Computed values

r²SCAN+rVV10 gives monoclinic Rb2HgCl4 [P21/m] a mean electron effective mass of 0.70 electron masses.
DFT-r2SCAN predicts that orthorhombic Li3CaCuN2 [Imma] has a mean electron effective mass of 0.29 electron masses.
DFT-r2SCAN gives Na2CuAlAs2 [Ibam] a mean electron effective mass of 0.14 electron masses.
DFT-r2SCAN predicts that tetragonal Li2LaInO4 [I-42m] has a mean electron effective mass of 0.54 electron masses.
r²SCAN+rVV10 predicts that monoclinic Cs2Y2PuS6 [C2/m] has a mean electron effective mass of 48.00 electron masses.
r²SCAN+rVV10 predicts that Na2SbAsTe4 [P2/m] has a mean electron effective mass of 0.16 electron masses.
DFT-r2SCAN gives orthorhombic CuGa2AsSe2 [Cmc21] a mean electron effective mass of 0.08 electron masses.
DFT-r2SCAN predicts that monoclinic HgCd2O2Cl2 [C2/m] has a mean electron effective mass of 0.34 electron masses.
r²SCAN+rVV10 predicts that Fr2ThI6 [Fm-3m] has a mean electron effective mass of 4.90 electron masses.
DFT-r2SCAN predicts that BaB2O4 [R3c] has a mean electron effective mass of 0.52 electron masses.
r²SCAN+rVV10 gives orthorhombic La2AgGaTe5 [Cmc21] a mean electron effective mass of 0.43 electron masses.
r²SCAN+rVV10 gives tetragonal InPO3 [P-421c] a mean electron effective mass of 0.73 electron masses.
r²SCAN+rVV10 gives monoclinic CsVOBr4 [C2] a mean electron effective mass of 4.30 electron masses.
DFT-r2SCAN gives monoclinic Sr3Ce2PuN6 [C2/m] a mean electron effective mass of 8.50 electron masses.
r²SCAN+rVV10 gives rhombohedral KTl2AsBr6 [R-3] a mean electron effective mass of 1.10 electron masses.
r²SCAN+rVV10 gives triclinic C2H18CdN2O12S2 [P-1] a mean electron effective mass of 0.84 electron masses.